Computed values

compound  space group  method  remark  energy of mixing from Na3Ag2AuC6 and Na3Cu2AuC6 in the C2/m structure [meV/atom]
Na3CuAgAuC6  Cm  PBEsol+SOC  doubtful: it includes the strain energy of another functional's geometry  0.490